Simulation summary

| Formula | Symmetry | Case | Method | Remark | Result |
|---|---|---|---|---|---|
| SiO2 | P41212 | α-cristobalite structure, in tension along [110], other stresses relaxed | r²SCAN | the structure may change to another form before the highest stress; past the first instability in r2SCAN | volume strain ε_V in tension at ε = 37.5% 25.8 %; volume strain ε_V in tension at ε = 40% 26.9 %; volume strain ε_V in tension at ε = 42.5% 27.8 %; volume strain ε_V in tension at ε = 45% 29.0 %; volume strain ε_V in tension at ε = 47.5% 30.5 %; volume strain ε_V in tension at ε = 50% 31.9 % |
| SiC | F-43m, cubic | under (001)[100] shear, all other stress components relaxed | r²SCAN | - | volume strain ε_V under 1.4% applied shear strain 0.0 %; volume strain ε_V under 3.5% applied shear strain 0.1 %; volume strain ε_V under 7% applied shear strain 0.2 %; volume strain ε_V under 10.5% applied shear strain 0.5 %; volume strain ε_V under 14% applied shear strain 0.9 %; volume strain ε_V under 17.5% applied shear strain 1.4 % |
| InP | F-43m, cubic | ordered alloy formed by replacing 1 out of every 8 In atoms with Ga, electrically neutral F-43m cell of In7GaP8, tensile test along [111], fully relaxed apart from the imposed strain | r²SCAN | - | volume strain ε_V in tension at ε = 13.8% 9.5 %; volume strain ε_V in tension at ε = 15% 10.7 %; volume strain ε_V in tension at ε = 17.5% 12.9 % |
| PtAl2 | Fm-3m, cubic | fluorite structure, (001)[100] shear, other stress components relaxed | r²SCAN | past the first instability in r2SCAN | volume strain ε_V under 8.8% applied shear strain -0.2 % |
| W | Pm-3n, cubic | A15-type, sheared along [110] on the (001) plane, remaining stresses relaxed to zero | r²SCAN | the structure may change to another form before the highest stress; past the first instability in r2SCAN | volume strain ε_V under 45.5% applied shear strain 5.0 % |
| CoAl | Pm-3m, cubic | under [100] uniaxial compressive stress | r²SCAN | run without spin, though a magnetic state lies lower at the highest stress | (V − V_0)/V_0 at 0.8% strain in compression -0.4 %; (V − V_0)/V_0 at 2% strain in compression -1.0 %; (V − V_0)/V_0 at 4% strain in compression -2.0 %; (V − V_0)/V_0 at 6% strain in compression -3.0 % |
| Mo | Im-3m, cubic | ordered alloy formed by replacing 1 out of every 16 Mo atoms with Al, charge-neutral Mo15Al cell with Pm-3m symmetry, uniaxial tensile loading along [100], all other stress components relaxed to zero | r²SCAN | - | volume strain ε_V in tension at ε = 13.6% 5.0 %; volume strain ε_V in tension at ε = 15% 5.2 %; volume strain ε_V in tension at ε = 17.5% 5.1 % |
| Ru | P6_3/mmc, hexagonal | under (11-20)[0001] shear, all other stress components relaxed | r²SCAN | - | volume strain ε_V under 1.4% applied shear strain 0.0 %; volume strain ε_V under 3.5% applied shear strain 0.1 %; volume strain ε_V under 7% applied shear strain 0.3 %; volume strain ε_V under 10.5% applied shear strain 0.7 % |
| WSe2 | P6_3/mmc, hexagonal | 2H, relaxed (pure) shear in the (10-10)[-12-10] system | r2SCAN+rVV10 | - | volume strain ε_V under 1.4% applied shear strain 0.0 %; volume strain ε_V under 3.5% applied shear strain 0.1 %; volume strain ε_V under 7% applied shear strain 0.3 %; volume strain ε_V under 10.5% applied shear strain 0.6 %; volume strain ε_V under 14% applied shear strain 0.9 %; volume strain ε_V under 17.5% applied shear strain 1.3 % |